ωB97X-D3(BJ) predicts that gaseous ZrOF⁻ (singlet, anion of: fluorooxozirconium) has a distance between the zirconium and oxygen atoms of 1.756 angstrom, a distance between the zirconium and fluorine atoms of 1.962 angstrom and a F-Zr-O bond angle of 110 °.
ωB97X-D3(BJ) predicts that the gas-phase reaction Zr(N(CH3)2)4 + HOSiH2OSiH2OH → Zr(OSiH2OSiH2OH)(N(CH3)2)3 + HN(CH3)2 (second reactant: a molecular model of a pair of neighbouring silanols; surface modeled: silica) (remark: a species has a lower, rearranged form) has a r_Zr–O (new bond in product 1) of 1.99 angstrom, a MBO of the newly formed Zr–O bond in product 1 of 0.79 and a partial atomic charge (Hirshfeld) on Zr in product 1 of 0.72 e.
ωB97X-D3(BJ) gives gaseous Zr(OtBu)3⁺ (singlet, cation of: tris(tert-butoxo)zirconium) a central atom–ligand distance d(Zr–O) of 1.870 angstrom, a θ$_{min}$(O–Zr–O) of 111 ° and a maximum O-Zr-O angle of 112 °.
B3LYP-D4/C-PCM gives the intermediate in the aqueous cleavage of the Zr-O bond of Zr(OH)3-OZr(OH)3 (a cluster model of ZrO2) by Cl⁻ (3 further explicit waters, etchant at 1 mol/L, a path on which the metal first binds the new group; at this point: with the bond whole and a new group other than water on the metal) a Zr–O(leaving group) distance of 2.229 angstrom, a Zr-Cl bond length (entering group) of 2.645 angstrom and an angle between the newly formed bond and the leaving-group bond of 90 °.
B3LYP-D4/C-PCM predicts that the second transition state in the aqueous cleavage of the Zr-O bond of Zr(OH)3-OSi(OH)3 (a cluster model of a silicate of Zr) by F⁻ (3 further explicit waters, etchant at 1 mol/L, a path on which the metal first binds the new group; at this point: 2 H transfers) has a Zr–O(leaving group) distance of 2.280 angstrom and a magnitude of the imaginary vibrational frequency of 949 1/cm.
B3LYP-D4/C-PCM predicts that the first intermediate in the aqueous cleavage of the Zr-O bond of Zr(OH)3-OSi(OH)3 (a cluster model of a silicate of Zr) by H2O2 (keeping its O-O bond) (3 further explicit waters, etchant at 1 mol/L, a path on which the metal first binds the new group; at this point: with the bond whole and a new group other than water on the metal) has a Zr–O(leaving group) distance of 2.043 angstrom.
B3LYP-D4/C-PCM predicts that the fourth transition state in the aqueous cleavage of the Zr-O bond of Zr(OH)3-OZr(OH)3 (a cluster model of ZrO2) by H2O2 (keeping its O-O bond) (3 further explicit waters, etchant at 1 mol/L, a path on which the metal first binds the new group; at this point: Zr-O breaks) has a Zr–O(leaving group) distance of 3.339 angstrom and a magnitude of the imaginary vibrational frequency of 70 1/cm.
B3LYP-D4/C-PCM gives the third transition state in the aqueous cleavage of the Zr-O bond of Zr(OH)2F-OZr(OH)3 (a cluster model of ZrO2) by H2O2 (keeping its O-O bond) (3 further explicit waters, etchant at 1 mol/L, a path on which the metal first binds the new group; at this point: Zr-O breaks) a Zr–O(leaving group) distance of 3.448 angstrom and a magnitude of the imaginary vibrational frequency of 63 1/cm.
B3LYP-D4/C-PCM predicts that the intermediate for Zr-O bond breaking in aqueous HF etching of ZrO$_{2}$ (cluster model Zr(OH)$_{2}$F-OZr(OH)$_{3}$) (3 further explicit waters, etchant at 1 mol/L, a path on which the metal first binds the new group; at this point: with the bond whole and a new group other than water on the metal) has a Zr–O(leaving group) distance of 2.527 angstrom.
B3LYP-D4/C-PCM gives the second intermediate in the aqueous cleavage of the Zr-O bond of ZrF3-OZr(OH)3 (a cluster model of ZrO2) by HF2⁻ (3 further explicit waters, etchant at 1 mol/L, a path on which the metal first binds the new group; at this point: with the bond whole and a new group other than water on the metal) a Zr–O(leaving group) distance of 2.040 angstrom.
B3LYP-D4/C-PCM predicts that the first activated complex in the rupture of the Zr-O bond of the ZrO$_{2}$ model cluster Zr(OH)$_{2}$F-OZr(OH)$_{3}$ by the combined action of HF and H$_{3}$O⁺ in aqueous medium (3 further explicit waters, etchant at 1 mol/L, its parts already together, a path on which the metal first binds the new group; at this point: Zr-F forms) has a Zr–O(leaving group) distance of 2.000 angstrom, a magnitude of the imaginary vibrational frequency of 96 1/cm, a r(Zr–F, forming) of 3.009 angstrom and an angle between the incoming and leaving groups at the reaction center of 73 °.
B3LYP-D4/C-PCM gives the fourth transition state in the aqueous cleavage of the Zr-O bond of Zr(OH)3-OZr(OH)3 (a cluster model of ZrO2) by two HF (3 further explicit waters, etchant at 1 mol/L, its parts already together, a path on which the metal first binds the new group; at this point: Zr-O breaks) a Zr–O(leaving group) distance of 3.061 angstrom and a magnitude of the imaginary vibrational frequency of 116 1/cm.
B3LYP-D4/C-PCM predicts that the third transition state in the aqueous cleavage of the Zr-O bond of Zr(OH)3-OSi(OH)3 (a cluster model of a silicate of Zr) by HCl (3 further explicit waters, etchant at 1 mol/L, its parts already together, a path on which the metal first binds the new group; at this point: Zr-O breaks) (remark: the vibrations don't confirm a saddle) has a Zr–O(leaving group) distance of 3.391 angstrom and a magnitude of the imaginary vibrational frequency of 29 1/cm.
PBE0-D3(BJ) predicts that gaseous Zr(OMe)3(SH) has a distance from the central Zr to the ligand O atom of 1.910 angstrom, a distance from the central Zr to the ligand S atom of 2.494 angstrom, a q$_{IAO}$ of the central Zr of 1.50 e and a Q$_{Bader}$ of the central Zr of 2.54 e.
ωB97X-D3(BJ) predicts that gaseous Zr(OiPr) (name: isopropoxozirconium) has a distance between the zirconium and oxygen atoms of 1.857 angstrom.
B3LYP-D4/C-PCM predicts that the first intermediate in the aqueous cleavage of the Zr-O bond of Zr(OH)3-OSi(OH)3 (a cluster model of a silicate of Zr) by F⁻ (3 further explicit waters, etchant at 1 mol/L, a path on which the metal first binds the new group; at this point: with the bond whole and a new group other than water on the metal) has a Zr–O(leaving group) distance of 2.063 angstrom, a Zr-F bond length (entering group) of 2.035 angstrom and an angle between the newly formed bond and the leaving-group bond of 170 °.
B3LYP-D4/C-PCM gives the second transition state in the aqueous cleavage of the Zr-O bond of Zr(OH)3-OZr(OH)3 (a cluster model of ZrO2) by HCl (3 further explicit waters, etchant at 1 mol/L, its parts already together, a path on which the metal first binds the new group; at this point: Zr-O breaks) a Zr–O(leaving group) distance of 3.163 angstrom and a magnitude of the imaginary vibrational frequency of 101 1/cm.
ωB97X-D3(BJ) gives gaseous ZrOBr⁻ (singlet, anion of: bromooxozirconium) a distance between the zirconium and oxygen atoms of 1.750 angstrom, a distance between the zirconium and bromine atoms of 2.595 angstrom and a Br-Zr-O bond angle of 114 °.
B3LYP-D4/C-PCM predicts that the third transition state in the aqueous cleavage of the Zr-O bond of Zr(OH)2F-OZr(OH)3 (a cluster model of ZrO2) by HF2⁻ (3 further explicit waters, etchant at 1 mol/L, a path on which the metal first binds the new group; at this point: Zr-O breaks) has a Zr–O(leaving group) distance of 3.231 angstrom and a magnitude of the imaginary vibrational frequency of 41 1/cm.
B3LYP-D4/C-PCM predicts that the first intermediate in the aqueous cleavage of the Zr-O bond of Zr(OH)3-OZr(OH)3 (a cluster model of ZrO2) by HO2⁻ (keeping its O-O bond) (3 further explicit waters, etchant at 1 mol/L, a path on which the metal first binds the new group; at this point: with the bond whole and a new group other than water on the metal) has a Zr–O(leaving group) distance of 2.062 angstrom.
B3LYP-D4/C-PCM predicts that TS2 for Zr–O cleavage in Zr(OH)$_{3}$-OZr(OH)$_{3}$ (ZrO$_{2}$ cluster model) by F⁻ in water (3 further explicit waters, etchant at 1 mol/L, a path on which the metal first binds the new group; at this point: Zr-O breaks) has a Zr–O(leaving group) distance of 3.326 angstrom and a magnitude of the imaginary vibrational frequency of 86 1/cm.